DFT results

formula, symmetry, case, theory, remark, result, experimental value
monoclinic SnGe3STe3, Pm, -, optB88-vdW, doubtful: the gap is so narrow that the bands may be inverted, orientationally averaged effective hole mass (harmonic average) 0.161 m₀, -
orthorhombic AuSbS2, Pnma, -, optB88-vdW, -, orientationally averaged effective hole mass (harmonic average) 0.958 m₀, -
Ba4FeCoO6, C2/m, -, DFT (LDA), doubtful: it includes the strain energy of another functional's geometry, alloy formation enthalpy from the Immm parent compounds Ba2FeO3 and Ba2CoO3 -15.77 meV atom⁻¹, -
trigonal InGaP2, P3m1, uniaxial strain ε = -2.25% along [1-100], PBEsol on HSE06 bands with spin–orbit coupling, -, "one-third of the trace of the electron mobility tensor at 300 K 2299 cm²/Vs; electron mobility along the stress direction at 300 K 2417 cm²/Vs; average electron mobility perpendicular to the stress at 300 K 2239 cm²/Vs; hole mobility at 300 K averaged over x, y and z 284.1 cm²/Vs; μ_p (∥ stress, 300 K) 580.8 cm²/Vs; mean hole mobility transverse to the applied stress at 300 K 135.8 cm²/Vs", "Ga0.5In0.5P (alloy, F-43m): electron mobility = 3000 cm²/(V s) (2e+15 carriers per cm³, 300 K, n-type, undoped), hole mobility = 40 cm²/(V s) (1e+18 carriers per cm³, 300 K, p-type, Zn-doped)"